Task: estimate the HISS result for a single N-for-O substitution in a low-density model of amorphous InGaZnO4 at 5.24 g/cm³ (at an O site originally bonded to Ga at 1.82 Å, Zn at 1.90 Å, In at 2.11 Å) (remark: a learned potential made the glass; not checked against measurements, and a related check on crystals missed; one site in one model; includes a lasting rearrangement of the glass).
Answer: ΔE_rxn of O vacancy filling (½N2 reference, charge 0 → -1, E_F = E_C, negative when favored) -0.35 eV and ΔE_rxn of O vacancy filling (½N2 reference, charge +2 → -1, E_F = E_C, negative when favored) -1.87 eV